formula	symmetry	theory	remark	result
dolomite-type BaTi(BO3)2	R-3	DFT-PBE	-	formation energy per atom -2.81 eV per atom
Y4Pd3Sb8	P-42m	DFT-PBE	-	calculated E_gap 0.00 eV
RbAu2Br6Cl	Cc	r2SCAN+rVV10	-	density 5.32 g/cm³; energy relative to competing phases 36 meV atom⁻¹; energy of cohesion 2.46 eV per atom
PtAsS	P213	DFT (r2SCAN)	-	density 9.35 g/cm³; energy relative to competing phases 72 meV atom⁻¹; energy of cohesion 4.28 eV per atom; Fermi-level density of states 0.54 per eV per atom
K3MnCl5	P63/mcm	r2SCAN+rVV10	-	formation energy per atom -2.05 eV per atom
FrFeSn2O6	P2/c	r2SCAN+U	the magnetic order is undecided	net spin moment 0.50 μB/atom
CaLaFeH5	Imm2	DFT (r2SCAN)	-	calculated E_gap 0.23 eV
NiFe2TaO6	P1	DFT (r2SCAN)	-	formation energy per atom -2.01 eV per atom
Lu3Al5C6	P3m1	r2SCAN+D3	-	formation energy per atom -0.51 eV per atom
Na2CuV2F14	P21	r2SCAN+U+rVV10	-	largest site-resolved magnetic moment 0.73 Bohr magnetons; saturation magnetic polarisation Js 0.00 T; min(E_non-FM) − EFM -71 meV per magnetic atom
Rb2HgO2	I4/mmm	DFT (r2SCAN)	-	density 5.50 g/cm³; energy relative to competing phases -248 meV atom⁻¹; energy of cohesion 2.68 eV per atom
LiSc2Si2	P4/mbm	DFT (r2SCAN)	-	atomic volume 18.1 Å³ per atom
FeCo3	Pm-3m	DFT (r2SCAN)	-	calculated E_gap 0.00 eV
Tl2CrF6	P-3m1	DFT (r2SCAN)	-	net spin moment 0.00 μB/atom
PHCl2	P-1	r2SCAN+D4	-	formation energy per atom -0.56 eV per atom
KCuFeS2	Cm	DFT (r2SCAN)	-	formation energy per atom -0.83 eV per atom